Computed values

We ran r2SCAN+SOC on substitutional sodium on the zirconium site (Na_Zr) in tetragonal Pt2IrZr (P4/mmm) (substituted fraction x = 1/8) and found that its D(E) averaged from about 0.4 eV below to about 0.4 eV above E_F is 0.580 states/eV per atom. When Sc12SbAsSe10 (C2/m) is calculated with PBEsol, the D(E) averaged from about 0.4 eV below to about 0.4 eV above E_F is 0.556 states/eV per atom and the energy relative to the composition-weighted average of Sc6AsSe5 and Sc6SbSe5 in their C2/m forms is 1.615 meV/atom. When rhombohedral Ta5TiC3 (R3) is calculated with PBEsol, the D(E) averaged from about 0.4 eV below to about 0.4 eV above E_F is 0.507 states/eV per atom. We ran PBEsol on substitutional hafnium on the tantalum site (Hf_Ta) (8-fold site) in hexagonal Al3Ta4 (P6/mmm) (substituted fraction x = 1/16) and found that its D(E) averaged from about 0.4 eV below to about 0.4 eV above E_F is 0.737 states/eV per atom. We ran HSE06 on substitutional aluminum on the cobalt site (Al_Co) in tetragonal CoSr2O2Cl2 (I4/mmm) (substituted fraction x = 1/5) (remark: doubtful: the run may have ended in a false, metastable or unconverged electronic or spin state) and found that its D(E) averaged from about 0.4 eV below to about 0.4 eV above E_F is 0.060 states/eV per atom. When Nb substituting for Ti (site 5 of 5) in Ti5Ga11 (P4mm) (20% Nb) is calculated with LDA, the D(E) averaged from about 0.4 eV below to about 0.4 eV above E_F is 0.424 states/eV per atom. We ran PBEsol on substitutional germanium on the arsenic site (Ge_As) (4-fold site) in monoclinic NiSrAs2 (C2/c) (substituted fraction x = 1/16) and found that its D(E) averaged from about 0.4 eV below to about 0.4 eV above E_F is 0.406 states/eV per atom. When La2Y4LiAg5 (I4/mmm) is calculated with BEEF-vdW, the D(E) averaged from about 0.4 eV below to about 0.4 eV above E_F is 1.050 states/eV per atom and the energy relative to the composition-weighted average of LaY2Ag3 and LaY2Li3 in their P4/mmm forms is -7.692 meV/atom. When a neutral Si-on-Ge antisite in GeSiC (P-3m1) (24-atom cell) is calculated with r²SCAN, the D(E) averaged from about 0.4 eV below to about 0.4 eV above E_F is 0.093 states/eV per atom. We ran BEEF-vdW on substitutional platinum on the gold site (Pt_Au) in cubic CuAu (Pm-3m) (substituted fraction x = 1/16) and found that its D(E) averaged from about 0.4 eV below to about 0.4 eV above E_F is 0.298 states/eV per atom. When the neutral palladium vacancy (V_Pd) (site 3 of 5) in tetragonal AgPd14Mn (P4/mmm) (32-atom supercell) is calculated with PBEsol, the D(E) averaged from about 0.4 eV below to about 0.4 eV above E_F is 1.388 states/eV per atom, the spin polarization near the Fermi level is 5.48 %, the total magnetization of the cell is 10.16 μ_B and the maximum spin magnetic moment on a single atom is 3.980 μ_B. We ran BEEF-vdW on Pb substituting for Bi in Zr2BiAs (P63/mmc) (1 in 8) and found that its D(E) averaged from about 0.4 eV below to about 0.4 eV above E_F is 0.451 states/eV per atom. We ran vdW-DF-C09 on rhombohedral Co5Rh2 (R-3m) and found that its D(E) averaged from about 0.4 eV below to about 0.4 eV above E_F is 1.361 states/eV per atom, its spin polarization near the Fermi level is -28.43 % and its maximum spin magnetic moment on a single atom is 1.688 μ_B. When substitutional nickel on the palladium site (Ni_Pd) (next to 2 Pd, 6 Ru and 4 Ta) in orthorhombic Pd3Ru3Ta2 (Pmmm) (substituted fraction x = 1/12) is calculated with r2SCAN+rVV10, the D(E) averaged from about 0.4 eV below to about 0.4 eV above E_F is 0.674 states/eV per atom. We ran r²SCAN on substitutional palladium on the iron site (Pd_Fe) (4-fold site) in orthorhombic Fe5B2Si (Fmmm) (substituted fraction x = 1/20) and found that its D(E) averaged from about 0.4 eV below to about 0.4 eV above E_F is 0.557 states/eV per atom, its spin polarization near the Fermi level is -38.33 %, its total magnetization of the cell is 40.41 μ_B and its maximum spin magnetic moment on a single atom is 2.496 μ_B. When substitutional tin on the niobium site (Sn_Nb) in Cr3Si-type Nb3Si (substituted fraction x = 1/24) is calculated with PBEsol, the D(E) averaged from about 0.4 eV below to about 0.4 eV above E_F is 0.836 states/eV per atom.